Simulation summary

Zr8Al4CN3 [No. 164]
functional: r2SCAN+SOC
density of states within about 0.4 eV of the Fermi level: 0.359 states/eV per atom

(1 0 0) BaCo2B2 surface [No. 139], 12.6 Å thick
functional: DFT (r2SCAN)
density of states within about 0.2 eV of the Fermi level: 0.528 states/eV per atom

HfMo2Ga2, (100)-oriented slab, thickness t ≈ 10 Å (ordered-cell indices), Sn substitution at the outermost Ga sites
functional: BEEF-vdW
density of states within about 0.2 eV of the Fermi level: 0.759 states/eV per atom

Nb5Mo4Fe [P4/mmm], (101) surface, 9.3 Å film
functional: DFT-PBEsol
remark: doubtful
density of states within about 0.2 eV of the Fermi level: 0.960 states/eV per atom
largest spin moment on one atom: 0.516 μB

Sb2AsS2 [C2/m]
functional: HSE06+D3
mean spacing of the layers: 5.396 Å

(11-20) Co3Pd3Ni surface [No. 160], 5.2 Å thick
functional: DFT-PBEsol
magnetic moment: 1.04 μB/atom

(0 1 0) BaAuSbTe3 surface [No. 11], 8.9 Å thick
functional: DFT (r2SCAN)
mean distance to the nearest neighbour: 2.853 Å
distance between the film's outermost nuclei: 7.537 Å
shortest distance between two atoms: 2.636 Å

Pd2PtAl [P4/mmm]
functional: MACE-MPA-0 (machine-learned potential)
bulk modulus: 169 GPa

TiRhCuSn [F-43m], neutral Ti-on-Cu antisite, 32-atom cell
functional: DFT (r2SCAN)
remark: doubtful: the moment doesn't fit the electron count, so bands are partly filled on this k-mesh
net spin moment of the cell: 2.844 μB
largest spin moment on one atom: 1.370 μB

Ti3Al7 [No. 2], substitutional Sn on the Al site (site 3 of 4), 1-in-21 replacement
functional: DFT (r2SCAN)
density of states within about 0.4 eV of the Fermi level: 0.450 states/eV per atom

ordered In0.5Al0.5P0.5As0.5 [No. 115]
functional: DFT (r2SCAN)
theoretical widest gap near the Fermi level: 1.656 eV
theoretical gap between filled and empty levels: 1.656 eV

CaBiSe2Br [No. 12]
functional: PET-OMat-S+D3(BJ) (machine-learned potential)
formation energy: -1.27 eV/atom

ordered Mg0.5Hg0.5S, (010)-oriented slab, ca. 9 Å thick, in the ordered crystal's own setting
functional: HISS+SOC
electron affinity: 3.89 eV

NiCu2Al3 [No. 123], substitutional Co on the Cu site, 1-in-8 replacement
functional: r2SCAN+rVV10
density of states within about 0.4 eV of the Fermi level: 0.258 states/eV per atom

(1 0 0) Y5SnSe4 surface [No. 87], 4.6 Å thick
functional: DFT-PBEsol
surface energy: 0.92 J/m2

Li5NbO5 [No. 15], neutral vacant Nb site, periodic cell with 44 atoms
functional: hybrid DFT (HSE06)
remark: doubtful: the result may have an error that comes from the set-up or the analysis
mean outward shift of the defect site's first shell of neighbours: -0.229 Å

CrAg8 [No. 139], neutral vacant Ag site (next to 11 Ag and 1 Cr), periodic cell with 27 atoms
functional: mBEEF
remark: doubtful
spin polarisation near the Fermi level: -10.16 %

(11-20) KCdBiCl6 surface [No. 149], 10.4 Å thick
functional: DFT (r2SCAN)
ionization potential: 7.46 eV

Pt3Pd2Cu [P-3m1], (10-10) surface, 4.7 Å film
functional: EAM (force field)
surface energy: 2.25 J/m2

(11-20) UPt2Sn surface [No. 194], 8.3 Å thick
functional: DFT-PBEsol
work function: 3.96 eV

Ca2Pt3PdGe4 [No. 21], substitutional Bi on the Ge site (site 2 of 3), 1-in-12 replacement
functional: DFT (r2SCAN)
density of states within about 0.4 eV of the Fermi level: 0.446 states/eV per atom

SrNiF4 [Cmc21]
functional: HISS
remark: not the ground state
largest spin moment on one atom: 1.816 μB

Ge3Si [R3m]
functional: hybrid DFT (HSE06)
theoretical widest gap near the Fermi level: 1.040 eV
theoretical gap between filled and empty levels: 1.040 eV

NbWGe2Si2 [No. 99], neutral vacant Nb site, periodic cell with 24 atoms
functional: HISS
density of states within about 0.4 eV of the Fermi level: 0.265 states/eV per atom

Be2Cd2Zn3S7 [No. 8], substitutional Cu on the Cd site (site 2 of 2), 1-in-6 replacement
functional: DFT (r2SCAN)
substitution energy: 1.47 eV

ordered Cd0.5Zn0.5I2 [No. 115]
functional: r2SCAN+rVV10
theoretical widest gap near the Fermi level: 2.674 eV
theoretical gap between filled and empty levels: 2.674 eV

ReSTe [No. 2], isolated sheet, 1 ML
functional: revTPSS
electron affinity: 3.99 eV

ordered CdSe0.125Te0.875 [No. 160], neutral vacant Te site (site 4 of 7), 48 atoms per supercell, pure elements as reference
functional: DFT (r2SCAN)
formation energy: 2.86 eV

(1 0 0) CsSbF4 surface [No. 5], 15.1 Å thick
functional: HSE03
electron affinity: 1.98 eV

BaCoTe2O8 [C2/m], (100) surface, 8.4 Å film
functional: DFT (r2SCAN)
surface energy: 0.39 J/m2

(10-10) In5Sn surface [No. 155], 9.9 Å thick
functional: HSEsol
remark: doubtful
work function: 4.06 eV

ScAlO3 perovskite [No. 62], substitutional Se on the O site (site 2 of 2), 1-in-24 replacement
functional: hybrid DFT (HSE06)
lattice constant a: 5.316 Å
lattice constant b: 7.307 Å
lattice constant c: 5.017 Å
mean distance from the doped site to its 4 nearest neighbours: 2.375 Å
change in volume per atom: 5.314 %